formula & case & method & remark & result \\
\hline
SiO2/Si(001) (model 3) & Si atom (bonded to 2 O at 1.64 to 1.65 Å and 2 Si at 2.32 to 2.35 Å; 0.6 Å from the defect's centre; 0.9 Å into the Si from the interface) at a regular Si-Si bond with added F (charge 0; spin moment 1 μB; 0.5 Å into the Si from the interface) in a stack & PBEsol ΔSCF on HSE06 geometries & atoms' shifts narrowly missed their lab check; one small model of the interface; the mean of any spin-split line; the passivant doesn't stay bonded at the defect; the named bond stays whole, and another breaks; the frozen core made Si's shifts 12% too large in test molecules & defect-induced shift in the Si 2p binding energy of the same atom 0.11 eV \\
SiO2 on 4H-SiC(11-20) & Si atom (bonded to 4 O at 1.58 to 1.62 Å; 3.8 Å from the defect's centre; 3.3 Å into the amorphous SiO2 from the interface) at interstitial C (charge +2; 3.9 Å into the amorphous SiO2 from the interface) in a stack & PBEsol ΔSCF on HSE06 geometries & atoms' shifts narrowly missed their lab check; one small model of the interface; includes a wider rearrangement of the stack; not converged with the cell's size; the frozen core made Si's shifts 12% too large in test molecules & defect-induced shift in the Si 2p binding energy of the same atom 0.16 eV; initial-state term of ΔE_B(Si 2p) relative to the same atom in the defect-free model 0.16 eV; final-state contribution to the Si 2p core-level shift relative to the same atom without the defect 0.00 eV \\
Si & Zn-O pair (Zn_Si–O_i), charge 0, atom: Si with 1 O at 1.73 Å and 3 Si at 2.33 to 2.48 Å, 1.7 Å from the defect & r2SCAN ΔSCF & such values missed their lab check; one k-point can split like atoms by about 0.3 eV; the frozen core may make Si's shifts 10 to 20% too large & Si 2p core-level shift relative to the perfect crystal 1.23 eV; initial-state contribution to the Si 2p core-level shift relative to the perfect crystal 1.08 eV; ΔE_B(Si 2p) due to final-state effects (vs. the pristine host) 0.15 eV \\